Simulation summary

| Formula | Symmetry | Theory | Result |
|---|---|---|---|
| Cs1 F6 Pa1 | #194 | r²SCAN | D_calc 2.98 g/cm³; signed distance to the hull of all other phases (positive above) 33 meV atom⁻¹; energy of cohesion 5.38 eV per atom |
| MgGaO(PO4) | C2/m | r²SCAN | net spin moment 0.00 μB per atom |